## Ag₆SiSO₈ (I4₁/amd), substitutional Se impurity at the Ag site (SeAg) (5-fold site), 1 out of 12
DFT-PBEsol results
substitution energy E_sub: 0.3 eV

## Pb₂CdSSe₂ (I4mm)
PET-OMat-S (machine-learned potential) results
min. optical phonon freq. at Γ (imag. as negative): -36.48 cm⁻¹

## MgZr₃N₄ (I4/mmm), (100) face, 9.0 Å thick film
DFT (r2SCAN) results
mean NN distance: 2.187 Å
film thickness measured between the outermost atomic centers: 6.873 Å
smallest interatomic separation: 2.068 Å

## CaRhF6 (R-3), La substituting for Ca, 1 in 4
mTASK results
net spin magnetisation per cell: 3 Bohr magnetons
maximum local spin moment: 0.613 Bohr magnetons

## TiVAl₂ (I4/mmm)
PET-OMat-S (machine-learned potential) results
heat of formation: -0.3 eV per atom

## Co₃GaAl₂ (P4/mmm), (110) face, 4.0 Å thick film
TASK results
remark: doubtful
total magnetic moment per atom: 0.7 μB per atom

## GaB₄P₅ (R3m), substitutional Al impurity at the Ga site (AlGa), 1 out of 4
MVS results
density of states N(E) averaged over approximately EF ± 0.4 eV: 0.058 states/eV per atom

## LaRhGa (P4/nmm), neutral La-site vacancy (VLa), 24-site supercell, all Δμ = 0 relative to the elemental phases
PET-OMAD-S (machine-learned potential) results
formation energy E_f: 2.5 eV

## Li2Ba2SbBi (P-6m2), (11-20) surface, 9.8 Å film
hybrid DFT (HSE06) results
surface energy: 0.6 J m⁻²

## SrCaTi₂O₆ (I4̄2m), (100) face, 5.4 Å thick film
DFT (r2SCAN) results
EA: 2.2 eV

## Hf₃N (R3̄c), (112̄0) face, 11.0 Å thick film
MVS results
electron work function: 3.4 eV

## Ta2V2C3 (C2/m), (001) surface, 14.9 Å film
hybrid DFT (HSE06) results
remark: doubtful: it includes the strain energy of another functional's geometry
surface energy: 2.4 J m⁻²

## Sb3AsS6 (Pmc21), sheet, 1 layer
HISS results
remark: doubtful
ionization energy: 6.3 eV

## PtAu₄Ag (Cmc2₁), neutral Ag-on-Pt antisite defect (AgPt), supercell of 36 atoms
DFT-PBEsol results
density of states N(E) averaged over approximately EF ± 0.4 eV: 0.338 states/eV per atom

## Fe₇GaAl₄ (P3̄m1), (101̄0) face, 10.5 Å thick film
PET-OMat-S (machine-learned potential) results
surface energy: 2.1 J m⁻²

## YNi₃AlB (P6/mmm), neutral interstitial C atom (Cᵢ), 36-site supercell, all Δμ = 0 relative to the elemental phases
DFT-PBEsol results
formation energy E_f: 2.1 eV